PBE0-D3(BJ)//ωB97X-D3(BJ) gives the gas-phase dissociative ionization e⁻ + YH(NHMe)2 → YH(NHMe) + NHMe⁺ (rearranged) + 2 e⁻ (remark: not checked against measurements) a thermochemical reaction threshold ΔE(0 K) of 9.86 eV.

r2SCAN meta-GGA predicts that a Zn atom (neighbours O at 1.88, 1.95 and 2.01 Å; nearest metal In at 2.99 Å; 1.8 Å from the defect) at an O vacancy (charge +1; the missing O was bonded to 3 In and 1 Zn; nearest metals Zn at 1.8 Å, In at 2.0 Å, In at 2.3 Å, In at 2.5 Å and Ga at 3.6 Å) in InGaZnO4 with an amorphous structure (remark: a learned potential made the glass; this form is never the stable one in HSE06) has a s-projected atomic spin population (PAW sphere) of 0.035 electrons, a p spin population ρp inside the atom's PAW sphere of 0.038 electrons and a d-orbital spin population in the atom's PAW sphere of 0.005 electrons.

HSE06 hybrid DFT gives the O vacancy in monoclinic Ga2O3 (charge state +2, on the three-coordinate oxygen site next to two octahedrally coordinated gallium atoms) (remark: a lower structure may have been missed; this charge state may not be the stable one) a d(vac–Ga) for the 2 Ga atoms closest to the vacancy of 2.21 Å and a 3rd shortest vacancy–Ga distance of 2.74 Å.

r²SCAN+rVV10 predicts that the reaction MoCl5 → MoCl5* (between the inhibitors) at a full inhibitor layer of ethanol (bound by EtOH → C2H5O* + ½ H2; 6.7 per nm²), less one molecule per cell, on pristine W(110) (A = 1.48 nm² per cell) (remark: not checked against measurements; the adsorbed precursor is ionized, so this holds only at about one per cell; the inhibitors move aside, over an unknown barrier; the reference layer relaxed to a lower form; the top may be a constrained point on the way into the layer) has a ΔE‡ (from the adsorbed state) of 0.84 eV.

r²SCAN+rVV10//rev-vdW-DF2 predicts that CH3C(CH2)OH adsorbed on Ru/Si-terminated CsCl-type RuSi(110) (remark: the same calculation in rev-vdW-DF2 missed its lab check on binding energies) has an adsorption free energy in the harmonic approximation at 200 °C and 10 Pa of 0.24 eV, an adsorption free energy in the harmonic approximation at 300 °C and 10 Pa of 0.50 eV and an adsorption free energy in the harmonic approximation at 400 °C and 10 Pa of 0.75 eV.

r2SCAN meta-GGA predicts that the Σ9 (221)[1-10] symmetric tilt grain boundary in rock-salt TaC (remark: not checked against measurements) has a grain boundary energy per unit area of 2.394 J/m² and an excess volume per area, ΔV/A of 0.29 Å.

r²SCAN+rVV10 gives a Cl atom (bonded to Mo) of intact adsorbed MoO2Cl2 on surface-fluorinated monoclinic HfO2(001) bearing 7.6 bridging fluorine atoms per square nanometer (θ = 0.95 nm⁻²) (remark: one of several forms of this termination; the surface is metastable, as it has a lower form; partly dissociated, with a bond stretched by over 18%) a d_Cl-Mo of 2.25 Å and a height above the topmost non-hydrogen atom of the adsorbate-free surface of 3.0 Å.

PBEsol molecular dynamics gives one impact of a neutral 14.3 eV Xe atom on pristine Pt(111) (incident axis tilted 45° from the surface normal, two top-layer Pt atoms 1.40 and 1.12 Å off axis, slab T = 0 K) (remark: not checked against measurements; one trajectory, not a mean) a number of unhealed bond breaks in the slab of 0.00.

ωB97M(2) with measured sublimation enthalpies predicts that the reaction Rh(EtCp)(cod)(g) + 15 O2(g) → Rh(s) + 15 CO2(g) + 21/2 H2(g) (cod: 1,5-cyclooctadiene) (remark: the same calculation in ωB97M-V missed its lab check) has a ΔrH(298 K) of -61.23 eV.

transition-state theory with Eckart tunneling on r²SCAN-D4//ωB97X-D3(BJ) gives the gas-phase reaction MoOF4 + Si(OH)(CH3)(OSiH3)2 → Mo(OSi(CH3)(OSiH3)2)(OH)F4 (second reactant: a molecular model of a silanol beside a methyl; surface modeled: a low-k organosilicate) (remark: not checked against measurements) a log10 of the bimolecular rate constant in cm³/(molecule·s) at 100 °C (high-pressure limit) of -24.2, a log10 of the bimolecular rate constant in cm³/(molecule·s) at 200 °C (high-pressure limit) of -22.7, a log10 of the bimolecular rate constant in cm³/(molecule·s) at 300 °C (high-pressure limit) of -21.6 and a log10 of the bimolecular rate constant in cm³/(molecule·s) at 400 °C (high-pressure limit) of -20.9.

HSE06-D3(BJ)//r²SCAN+rVV10 predicts that pentanenitrile adsorbed on amorphous SiO2 with 4.1 OH per nm² (1.45 nm² cell) (remark: not checked against measurements; one patch of a glass that a learned potential made; the slab has a lower form) has a molecular ΔE_ads (negative for binding) of -1.32 eV.

DFT-LDA predicts that rocksalt MgO ((001) film at 0% biaxial strain, space group Fm-3m, pseudocubic axes a ≤ b, single domain at 0 K and fixed strain) (remark: not checked against measurements; r2SCAN+rVV10 misses the rise in permittivity seen in real (Be,Mg)O films) has an average static dielectric constant of 9.41, a static relative permittivity along the film normal of 9.41, an a-axis static dielectric constant of 9.41, a static permittivity in the b direction of 9.41 and a static dielectric constant along c of 9.41.

r2SCAN meta-GGA predicts that vacancy-assisted Fe migration in AlNi [Pm-3m] (Ni-site species + V_Ni pair, chemical-potential range cut off by elemental precipitation or spontaneous vacancies, stability against other compounds not imposed) (remark: this method missed its lab check; an upper bound; diffusion in real samples may be far faster) has a Q with thermal equilibrium vacancies (Ni-rich limit) of 3.88 eV and a Q with thermal equilibrium vacancies (Al-rich limit) of 2.82 eV.

HSE06 + one-dimensional multiphonon theory predicts that Co on Si's site in diamond cubic Si [Fd-3m] (net spin 1 μB at charge 0 and 2 μB at charge -1) (remark: may be a broken-symmetry spin state; from an extrapolated curve; other routes probably dominate; such values missed their lab check badly, and real capture can be far faster) has a direct multiphonon hole capture cross-section at 150 K, charge state -1 of 1.2e-20 cm², a direct multiphonon hole capture cross-section at 450 K, charge state -1 of 2.7e-17 cm², a hole capture coefficient Cp at room temperature by direct multiphonon capture, initial charge state -1 of 2.5e-11 cm³/s and an apparent activation energy Eσ for hole capture at charge -1, from the cross-section near 300 K of 0.19 eV.

r²SCAN+rVV10 predicts that a polar o-phase (Pca21) Hf0.5Zr0.5O2 (100) film with 6 layers of metal ions and vacuum on both sides (polar axis: c, cation order: alternating Hf/Zr planes, cell: 1×2, adsorbates: none) (remark: not checked against measurements) has an average bond length of 2-fold coordinated O at the positive polar surface of 2.02 Å, an avg. Bader charge of O (CN = 2, +P surface) of -1.27 e, an average bond length of 3-fold coordinated O at the positive polar surface of 2.08 Å, an avg. Bader charge of O (CN = 3, +P surface) of -1.31 e, an average bond length of 4-fold coordinated O at the positive polar surface of 2.23 Å and an avg. Bader charge of O (CN = 4, +P surface) of -1.34 e.

r²SCAN-D4//ωB97X-D3(BJ) predicts that the gas-phase dissociation Ir(C5Me5)(C2H4)2 → Ir(C2H4)2 + C5Me5 (remark: not checked against measurements) has a BDE at 0 K of 3.62 eV.

r²SCAN ΔSCF on r²SCAN+rVV10 geometries predicts that a surface Si atom (bonded to 3 N, and to Cl of the adsorbate; 0.3 Å below the adsorbate-free surface's top heavy atom; one of 3 alike) beside intact adsorbed HfCl4 on pristine β-Si3N4(0001) (θ = 0.67 nm⁻²) (remark: its lab check passed, but had no case like this; the surface is metastable, as it has a lower form; partly dissociated, with a bond stretched by over 18%) has a binding energy Eb of the silicon 2p3/2 level with respect to the vacuum level of the surface without adsorbates (calibrated to one measured line) of 107.59 eV, a Si 2p3/2 core-level shift with respect to the substrate line of 0.78 eV, a Si 2p3/2 initial-state shift vs. the substrate line of 0.82 eV and a final-state (screening) contribution to the Si 2p3/2 binding energy shift from the substrate line of -0.04 eV.

harmonic transition-state theory on rev-vdW-DF2 gives *SiBr2I2 → *SiBr2I + *I on NbSi2(10-12) (Si-terminated) (remark: this method missed its lab check on barriers) a log10 kf(200 °C) in s⁻¹ of 12.8, a log10 kf(300 °C) in s⁻¹ of 12.7, a log10 kf(400 °C) in s⁻¹ of 12.7, a log10(k_rev/s⁻¹) at 300 °C, per site at unit coverages of -2.1 and a log10 of the reactive sticking probability at 300 °C of 0.0.

HSE06 hybrid DFT predicts that C at an interstitial site in hafnon (HfSiO4) (at the global minimum of its migration energy profile) (remark: a rival form or path lies close; not checked against measurements) has a relaxation volume at charge -2, Fermi level at the top of the valence band of 10.9 Å3 and a relaxation volume ΔV_rel of the -2 charge state, Fermi energy at the conduction band edge of 3.0 Å3.

r²SCAN+rVV10 predicts that the removal of one surface atom as AlI3(g) on initially bare Al(111), after adsorbing 4.8 I per nm² (0.83 nm² cell) (remark: not checked against measurements; an upper bound) has an energy cost of removal at the easiest site found, with any ligands abstracted from the surface of 2.03 eV.

PBEsol ΔSCF on r²SCAN+rVV10 geometries predicts that an O atom (in C6H15O3Ti; bonded to H and Ti; accepting an H bond from O, donating an H bond to O) of the adsorbed product of the step O-Ti(OiPr)3* + H2O → O-Ti(OH)(OiPr)2* + iPrOH (earlier: Ti(OiPr)4 binds at O-H and loses OiPr as iPrOH) on hydroxylated anatase TiO2(001), with 4.7 terminal OH per nm² (coverage 0.78 per nm²) (remark: its lab check passed, but had no case like this; the real surface's full reconstruction is left out; the product may have lower forms) has a binding energy Eb of the oxygen 1s level with respect to the vacuum level of the surface without adsorbates (calibrated to one measured line) of 536.78 eV and an O 1s core-level shift with respect to the substrate line of 1.09 eV.

r²SCAN-D4//ωB97X-D3(BJ) gives gaseous CF3 (name: trifluoromethyl radical) (remark: this method's mean absolute error is over its lab check's limit) an adiabatic electron affinity (EA_a) of 1.51 eV.

PBE0-D3(BJ)//ωB97X-D3(BJ) predicts that the gas-phase dissociation YH(vinyl)2 → Y(vinyl)2 + H (remark: not checked against measurements) has a BDE at 0 K of 2.96 eV.

PBE0-D3(BJ)//ωB97X-D3(BJ) gives the gas-phase dissociative ionization e⁻ + SiF2(NHMe) → SiF2⁺ + NHMe + 2 e⁻ (remark: not checked against measurements) a thermochemical reaction threshold ΔE(0 K) of 12.97 eV.

RPBE predicts that a single Ag adatom on Cu(100) under 1.5% of biaxial tension (remark: the same calculation in r2SCAN+rVV10 missed its lab check on metal adatoms) has an adsorption energy relative to the free atom (negative = bound) of -1.919 eV.

BEEF-vdW on rescaled rev-vdW-DF2 geometries gives the Br_Mo defect 2.4 Å beneath the Si-terminated (110) surface of Mo3Si (remark: the same calculation in rev-vdW-DF2 missed its lab check on pure metals; metastable, as a structure with a displaced host atom lies over 1 eV lower) a reaction energy for substituting Br for Mo, consuming HBr(g) and yielding ½ H2(g) and Mo(s) of 5.04 eV and a segregation energy relative to the equivalent site 4.1 Å below the surface (negative if this site is favored) of 0.09 eV.

scalar-relativistic ωB97M-V gives an isolated system of one neutral titanium atom and one neutral bromine atom (spin treatment: unrestricted, state: lowest found) (remark: unlike r2SCAN's) a net number of unpaired spins at a separation of 1.2 Å of 3 and a net number of unpaired spins at a separation of 2 Å of 1.

PBE0-D3(BJ)//ωB97X-D3(BJ) gives the gas-phase dissociative ionization e⁻ + tBuSH → (CH3)2CSH + CH3⁺ + 2 e⁻ (parent molecule: tert-butanethiol) (remark: not checked against measurements) a thermochemical reaction threshold ΔE(0 K) of 13.31 eV.

RPBE predicts that hcp Os (20-23)[1-210] symmetric tilt grain boundary (remark: not checked against measurements) has a work of separation, W_sep of 4.86 J/m².

ωB97M-V//ωB97X-D3(BJ) predicts that electron-impact production of O⁺ from gaseous SnO with neutral Sn and 2 free electrons in the final state (remark: not checked against measurements; an atom's spin-orbit lowering may be too small) has a thermochemical reaction threshold ΔE(0 K) of 19.03 eV.

RPBE//rev-vdW-DF2 gives the surface reaction CH2CHCHC(ads) + O(ads) → CHCHCHC(ads) + OH(ads) on Ru(10-11) (remark: not checked against measurements) a ΔE of reaction with adsorbates at infinite separation of 0.25 eV.

r2SCAN meta-GGA predicts that an O atom (neighbours Ga at 1.79 Å (which has 3 O), Zn at 1.94 Å (4 O), Zn at 1.96 Å (4 O); 3.13 Å from the defect) at an O vacancy (charge +1; the missing O was bonded to 1 Ga and 2 Zn; nearest metals Ga at 1.9 Å, Zn at 2.2 Å, Zn at 2.3 Å, Zn at 3.3 Å and Zn at 3.4 Å) in amorphous Ga-Zn-O with Ga:Zn = 1:2 (remark: not checked against measurements; a learned potential made the glass; this form is never the stable one in HSE06) has a ¹⁷O isotropic hfcc of -41.1 MHz, a principal value of A(¹⁷O) with the smallest magnitude of -31.6 MHz, a principal ¹⁷O HFCC (middle in magnitude) of -31.9 MHz and a ¹⁷O hyperfine principal value (largest in magnitude) of -59.8 MHz.